Simulation summary

At the r2SCAN level, Ti2Ni2In in P4/mbm shows a volume per atom of 14.8 A^3/atom.
According to Stillinger-Weber (force field), Zn5HgS6 in P1 (remark: doubtful: it relaxed to a cell whose proportions differ from the given one's by over 8%) has a volume per atom of 19.6 A^3/atom.
At the rev-vdW-DF2 level, YZnPS in R-3m shows a volume per atom of 21.7 A^3/atom.
At the PET-OMAD-S (machine-learned potential) level, Hf2ZrTiSi4 in Pm shows a volume per atom of 16.4 A^3/atom.